Calculated properties

1. HfZrS2Se2 (space group C2/m), sheet, 2 layers: HSE06+D3(BJ) electron affinity 5.01 eV
2. KIrSe2 (space group R-3m), (11-20) slab, thickness t = 11.6 Å: N12-SX electron affinity 2.68 eV
3. RbBeF3 (space group P212121), (001) surface, 18.8 Å film: HSE06 hybrid DFT electron affinity 0.51 eV
4. SnS (space group Cmc21), atomically thin sheet, 2L: DFT-LDA electron affinity 3.60 eV [measured: SnS (Pnma): electron affinity = 3.65 eV (single crystal, 300 K, XPS and IPES)]
5. RbNa2Bi (space group Pmmn), (100) slab, thickness t = 10.9 Å: HISS electron affinity 2.79 eV
6. Ca3VN3 (space group Cmcm), (001) slab, thickness t = 7.5 Å: r2SCAN meta-GGA electron affinity 2.82 eV
7. wurtzite AlAs (space group P63mc), (11-20) surface, 18.0 Å film: HSE06@PBE electron affinity 3.51 eV [measured: AlAs (F-43m): electron affinity = 3.5 eV (approximate value)]
8. Ba2SnTe3 (space group C2/c), (001) slab, thickness t = 4.5 Å: r2SCAN meta-GGA electron affinity 2.96 eV
9. InAl4PAs4 (space group Cm), (010) slab, thickness t = 8.1 Å: HSE06 hybrid DFT electron affinity 3.96 eV
10. CaMgTaN3 (space group P21/m), (001) surface, 7.7 Å film: r2SCAN meta-GGA electron affinity 3.10 eV
11. GdVO4 (space group I41/amd), (100) surface, 3.6 Å film: GGA-PBEsol electron affinity 3.92 eV
12. Cs2PbBrI3 (space group Immm), (001) slab, thickness t = 9.5 Å: r2SCAN meta-GGA electron affinity 2.98 eV
13. U2SbN2 (space group I4/mmm), (101) surface, 7.3 Å film: HISS (remark: doubtful) electron affinity 2.01 eV
14. Pb4S2SeTe (space group R-3m), (10-10) slab, thickness t = 3.7 Å: GGA-PBEsol electron affinity 3.90 eV
15. Ca2CrN3 (space group P-1), (100) slab, thickness t = 14.1 Å: r2SCAN meta-GGA electron affinity 1.62 eV
16. HfSSe (space group C2/m), sheet, 1 layer: DFT-LDA electron affinity 5.39 eV